CdVF₄ in No. 13 by r2SCAN+U → magnetic moment 0.00 μB/atom